First-principles data

- isolated Ar⁰–Ar⁰ atom pair, lowest electronic state found: scalar-relativistic r2SCAN energy of the highest occupied orbital at an internuclear distance of 0.15 Å -5.18 eV, energy of the highest occupied orbital at an internuclear distance of 0.2 Å -5.01 eV, energy of the highest occupied orbital at an internuclear distance of 0.25 Å -3.66 eV, energy of the highest occupied orbital at an internuclear distance of 0.3 Å -2.26 eV, energy of the highest occupied orbital at an internuclear distance of 0.35 Å -2.55 eV, energy of the highest occupied orbital at an internuclear distance of 0.4 Å -1.30 eV